DFT results

- BeCd3S4 (beryllium cadmium sulfide) in I-42m, (100) facet, 5.6 Å slab: DFT-LDA E_vac − E_CBM 5.36 eV
- zinc germanium nitride in R3m, (11-20) facet, 6.4 Å slab: DFT (r2SCAN) E_vac − E_CBM 4.77 eV
- ordered SnS0.5Te0.5 in Pmc21, (010) facet, 13.8 Å slab: hybrid DFT (HSE06) E_vac − E_CBM 4.07 eV
- SrSn2Te3 (strontium tin telluride) in C2/m, (010) facet, 13.7 Å slab: hybrid DFT (HSE06) E_vac − E_CBM 4.63 eV
- HfSn2GeO8 in Cmmm, (100) facet, 9.9 Å slab: HISS+SOC E_vac − E_CBM 5.02 eV
- yttrium disulfide in C2/m, (010) facet, 8.5 Å slab: HISS+SOC E_vac − E_CBM 2.59 eV
- CoSb2O3Br2, Pb-on-Sb substitution in a sheet, 25% Pb doping: HISS (remark: not the ground state; doubtful) E_vac − E_CBM 4.80 eV
- Ca4ZnO5 (calcium zinc oxide) in I4, (100) facet, 11.0 Å slab: r2SCAN+rVV10 E_vac − E_CBM 1.32 eV
- SrBiO2Cl in P21/m, (010) facet, 6.3 Å slab: hybrid DFT (HSE06) E_vac − E_CBM 1.50 eV
- PbClI in P3m1, sheet, 1 layer: rev-vdW-DF2 (remark: doubtful) E_vac − E_CBM 3.94 eV
- CdVO3 (cadmium vanadium oxide) in Pnma, (100) facet, 14.3 Å slab: hybrid DFT (HSE06) E_vac − E_CBM 2.65 eV
- ordered In0.25Al0.75As0.75Sb0.25 in P3m1, (11-20) facet, 4.2 Å slab: N12-SX E_vac − E_CBM 3.26 eV